First-principles data

Within r2SCAN+SOC, conduction electrons in rhombohedral KZn₄P₃ (#166) (remark: The undoped crystal's own electrons and holes change the coefficient by 10 μV/K or more up to 10¹⁸ per cm³ at 600 K and up to 10¹⁹ at 900 K, and the second set's often at heavier doping and lower temperature too. Those values hang on the gap, and on giving electrons and holes the same relaxation time. r2SCAN usually makes a gap too narrow. HSE06 gives these bands a gap of 1.17 eV) is found to have a maximum power factor divided by relaxation time at 300 K of 34 ×10¹⁰ W/(m K² s), a maximum power factor divided by relaxation time at 600 K of 65 ×10¹⁰ W/(m K² s) and a maximum power factor divided by relaxation time at 900 K of 91 ×10¹⁰ W/(m K² s).

Within r2SCAN+rVV10, ThSe3 (P21/m) is found to have a square root of the per-axis mean-square displacement (MSD) of Th at 298 K of 0.093 Å and a square root of the per-axis mean-square displacement (MSD) of Se at 298 K of 0.116 Å.

monoclinic MgInF₃ (#12) was studied in r2SCAN+rVV10 (remark: without LO-TO splitting), where its top zone-centre optical mode equals 538 cm⁻¹.

Within r2SCAN, trigonal Y₆MnSn₂S₁₄ (#143) (600 K) is found to have a lattice thermal conductivity κ_L of 0.74 W/(m·K), a lattice thermal conductivity κ_pure of isotopically pure material of 0.74 W/(m·K), a κ_L at 100 nm grain size of 0.68 W/(m·K), a lattice contribution to the thermal diffusivity of 0.40 mm²/s, a C_V of 1.83 MJ/(m³ K) and a mode-heat-capacity-weighted average anharmonic linewidth as a percentage of frequency of 5.4.

wurtzite BeSe was studied in r2SCAN, where its highest phonon frequency ω_max equals 592 cm⁻¹, its maximum ω_LO(Γ) equals 573 cm⁻¹, its average phonon frequency ⟨ω⟩ equals 325 cm⁻¹, its Θ_D from the first moment of the phonon DOS equals 623 K, its maximum phonon gap width Δω_max equals 219 cm⁻¹ and its energy of zero-point lattice vibrations equals 60.4 meV/atom.

tetragonal Mg₂HgZn₂Se₅ (#119) was studied in r2SCAN and r2SCAN+rVV10, where its electronic dielectric constant equals 6.04, its ionic dielectric constant ε_ion equals 4.55, its refr. index equals 2.46, its linear birefringence equals 0.085, its below-gap reflectance equals 0.178 and its electronic polarizability equals 37.5 Å³ per formula unit.

P-type conduction in rhombohedral CdGaAsS (#160) was studied in r2SCAN+SOC (remark: The undoped crystal's own electrons and holes change the coefficient by 10 μV/K or more up to 10¹⁸ per cm³ at 900 K, and the second set's often at heavier doping and lower temperature too. Those values hang on the gap, and on giving electrons and holes the same relaxation time. r2SCAN usually makes a gap too narrow. HSE06 gives these bands a gap of 1.30 eV), where its maximum power factor divided by relaxation time at 300 K equals 6.6 ×10¹⁰ W/(m K² s), its maximum power factor divided by relaxation time at 600 K equals 19 ×10¹⁰ W/(m K² s) and its maximum power factor divided by relaxation time at 900 K equals 35 ×10¹⁰ W/(m K² s).

Within r2SCAN, LaY3O6 (C2) is found to have an energy above hull (E_hull) of 22 meV/atom, an atomization energy per atom of 7.14 eV atom⁻¹ and a calculated density of 5.28 g cm⁻³.

Within r2SCAN, tetragonal InAlMoO₆ (#102) is found to have a F_vib including zero-point energy at 50 K of 75 meV/atom, a F_vib including zero-point energy at 100 K of 74 meV/atom, a F_vib including zero-point energy at 200 K of 67 meV/atom, a F_vib including zero-point energy at 298 K of 54 meV/atom, a F_vib including zero-point energy at 600 K of -22 meV/atom and a F_vib including zero-point energy at 1000 K of -176 meV/atom.

Within r2SCAN, inverse spinel Zn₂SnO₄ (#74) is found to have a S11 at 0 K of 6.60 1/TPa, a S22 at 0 K of 4.41 1/TPa, a S33 at 0 K of 8.77 1/TPa, a S12 at 0 K of -0.30 1/TPa, a S13 at 0 K of -3.84 1/TPa and a S23 at 0 K of -2.58 1/TPa.

rhombohedral ScWF₆ (#148) was studied in r2SCAN+U (remark: without LO-TO splitting), where its top zone-centre optical mode equals 624 cm⁻¹.

Within r2SCAN, monoclinic Ti₃O₃N₂ (#8) (remark: without LO-TO splitting) is found to have a top zone-centre optical mode of 769 cm⁻¹.